Computed values

1. zirconium nitride (ZrN) (Fm-3m), constant hydrostatic P = 4 GPa, tension ∥ [111], other σij relaxed, σ and ε referenced to the state under P alone: DFT (r2SCAN) interatomic distance of the most elongated Zr-N neighbor pair at 0% strain in tension 2.282 Å, interatomic distance of the most elongated Zr-N neighbor pair at 1% strain in tension 2.285 Å, interatomic distance of the most elongated Zr-N neighbor pair at 2.5% strain in tension 2.290 Å, interatomic distance of the most elongated Zr-N neighbor pair at 5% strain in tension 2.300 Å, interatomic distance of the most elongated Zr-N neighbor pair at 7.5% strain in tension 2.311 Å, interatomic distance of the most elongated Zr-N neighbor pair at 10% strain in tension 2.324 Å